Computed values

Calculations on In<sub>2</sub>Na<sub>3</sub> (I2<sub>1</sub>3, No. 199) with r2SCAN meta-GGA yield a volume of 33.2 Å³ per atom.